With PBEsol, we obtain for a zirconium atom occupying a niobium lattice site (Zr_{Nb}) in Nb1 O5 Ta1 (P2/m) (on 1 of 4 sublattice sites) (remark: doubtful) a ΔE_sub of 0.23 eV.
Calculations on a zinc atom occupying a nickel lattice site (Zn_{Ni}) in B2 NiAl (on 1 of 16 sublattice sites) with PET-OMat-S (machine-learned potential) yield a ΔE_sub of 1.38 eV.
With PBEsol, we obtain for an indium atom occupying a tin lattice site (In_{Sn}) (next to 4 Sn) in ordered Sn₀.₅Ge₀.₃Si₀.₂ (Cm) (on 1 of 15 sublattice sites) a ΔE_sub of 0.17 eV.
With PBE+D3(BJ), we obtain for a nitrogen atom occupying a selenium lattice site (N_{Se}) in ordered In₀.₅Ga₀.₅Se₀.₅Te₀.₅ (R3m) (at a (0001) biaxial strain of +1% (ordered structure's axes), site fraction 1/7) a ΔE_sub of 2.48 eV.
With MS2, we obtain for a sulfur atom occupying a phosphorus lattice site (S_{P}) in ordered AlP₀.₅As₀.₅ (R3m) (on 1 of 7 sublattice sites) (remark: doubtful: it includes the strain energy of another functional's geometry) a ΔE_sub of 0.60 eV.
With revPBE+D3(BJ), we obtain for a lead atom occupying a gallium lattice site (Pb_{Ga}) (site 2 of 2) in Al1 As3 Ga1 In1 (Cm) (on 1 of 6 sublattice sites) (remark: doubtful: it includes the strain energy of another functional's geometry) a ΔE_sub of 1.76 eV.
With PBE, we obtain for a gallium atom occupying a zinc lattice site (Ga_{Zn}) (site 1 of 2) in ordered Zn₀.₅Cd₀.₅Se (P3m1) (on 1 of 8 sublattice sites) (remark: doubtful) a ΔE_sub of 0.91 eV.
With r²SCAN, we obtain for an antimony atom occupying a tin lattice site (Sb_{Sn}) (site 1 of 2) in ε-AuSn₂ (on 1 of 16 sublattice sites) (remark: doubtful: it includes the strain energy of another functional's geometry) a ΔE_sub of 0.09 eV.
With PET-OMat-S (machine-learned potential), we obtain for an arsenic atom occupying a sulfur lattice site (As_{S}) (next to 3 Sc) in a sheet of Ge2 S5 Sc2 (on 1 of 20 sublattice sites) a ΔE_sub of 2.84 eV.
With r²SCAN, we obtain for a germanium atom occupying an antimony lattice site (Ge_{Sb}) in ordered In₀.₅Al₀.₅Sb (P4̄m2) (on 1 of 16 sublattice sites) a ΔE_sub of 0.91 eV.
Calculations on an aluminum atom occupying a silicon lattice site (Al_{Si}) (next to 4 Pd and 2 Pt) in Pd1 Pt1 Si2 (P4mm) (on 1 of 16 sublattice sites) with r²SCAN (remark: doubtful: it includes the strain energy of another functional's geometry) yield a ΔE_sub of -1.22 eV.
Calculations on a magnesium atom occupying a silver lattice site (Mg_{Ag}) (next to 8 Ag, 2 Au and 2 Sn) in Ag9 Au1 In1 Sn1 (Pm) (on 1 of 18 sublattice sites) with LDA (remark: doubtful: it includes the strain energy of another functional's geometry) yield a ΔE_sub of -0.82 eV.
Calculations on an indium atom occupying a gallium lattice site (In_{Ga}) in ordered Ga₀.₂₅Al₀.₇₅Sb (R3m) (on 1 of 4 sublattice sites) with PET-OMat-S (machine-learned potential) yield a ΔE_sub of 0.17 eV.
With PBE, we obtain for a cobalt atom occupying a nickel lattice site (Co_{Ni}) in vaesite (NiS₂) (on 1 of 8 sublattice sites) (remark: doubtful: it includes the strain energy of another functional's geometry) a ΔE_sub of -0.16 eV.
Calculations on an oxygen atom occupying a nitrogen lattice site (O_{N}) (site 2 of 2) in β-Si₃N₄ (on 1 of 16 sublattice sites) with SevenNet-l3i5 (machine-learned potential) yield a ΔE_sub of -1.05 eV.
Calculations on a bismuth atom occupying a tellurium lattice site (Bi_{Te}) (10-fold site) in K5 Te3 (P1̄) (on 1 of 12 sublattice sites) with revPBE (remark: doubtful: it includes the strain energy of another functional's geometry) yield a ΔE_sub of 1.99 eV.